Task: estimate the DFT (PBE) result for trigonal NbTiC (P3m1) (-1% biaxial strain in the (0001) plane).
Answer: a 3.056 Å, cell parameter along the c axis 4.966 Å, volumetric mass density 6.317 g/cm³, average nearest-neighbor distance ⟨d_NN⟩ 2.143 Å, min. C–1NN distance 2.125 Å and first-shell C bond distance (max.) 2.180 Å

Task: estimate the HSE06@PBE result for orthorhombic ordered Hf0.25Zr0.75O2 (Amm2).
Answer: calculated direct gap E_g,dir 6.273 eV

Q: What does DFT (PBE) give for Ag2GaAlO4 (P-6m2) (+1.6% biaxial strain in the (10-10) plane)?
A: The total energy per atom referenced to zero strain is 6.028 meV/atom and the direction-averaged in-plane stress σ_ip (positive for tension) is 5.135 GPa.

Q: What does DFT (PBEsol) give for rhombohedral Al2Ga5YO12 (R3)?
A: The electron band mass is 0.29 m_e.

Q: What does PET-MAD-S 1.6 (machine-learned potential) give for rhombohedral ordered In0.5Al0.5Te (R-3m)?
A: The V/N is 29 Å3/atom.

Q: What does DFT (PBEsol) give for rhombohedral ordered Sc0.4Ga0.2Al0.4N (R3m)?
A: The V/N is 12 Å3/atom.

Task: estimate the DFT (LDA) result for a sheet of Sn2Ge2SeTe3 (-0.8% biaxial strain in its plane) (remark: doubtful: the gap is so narrow that the bands may be inverted).
Answer: electron band mass 0.13 m_e

Task: estimate the PBE+U result for orthorhombic Nb2Fe2CaO9 (Cmc21).
Answer: magnetic moment per atom 0.0 μ_B/atom

Q: What does DFT (PBE) give for monoclinic CuNaH2S2 (C2)?
A: The formation energy from the elements is -0.4 eV per atom.

Task: estimate the DFT (PBE) result for Ta4C5 (I4/m).
Answer: formation energy from the elements -0.2 eV per atom

Q: What does DFT (PBE) give for a sheet of SnSeTe?
A: The DOS within ~0.2 eV of E_F is 0.590 states/eV per atom.

Q: What does DFT (r2SCAN) give for orthorhombic TaBiSn2O6 (Pmm2)?
A: The electron band mass is 0.64 m_e.

Task: estimate the HSE06@PBE result for a 2D form of Pb5CdO6 (+1% uniaxial strain in its plane, at right angles to a shortest lattice vector).
Answer: calculated direct gap E_g,dir 3.273 eV

Q: What does DFT (PBEsol) give for In5N2P2As (I-4m2) (-2% biaxial strain in the (001) plane)?
A: The out-of-plane strain normal to (001) is 2.623 %.

Task: estimate the r2SCAN+rVV10 result for tetragonal ordered W0.5Mo0.5O3 (P4/mmm) (P4/mmm order with 67% unlike pairs) (remark: doubtful: it includes the strain energy of another functional's geometry).
Answer: energy relative to the Fm-3m ordering -0.422 meV/atom

Task: estimate the DFT (PBEsol) result for orthorhombic AuLiS2 (Pnnm).
Answer: formation energy from the elements -0.5 eV per atom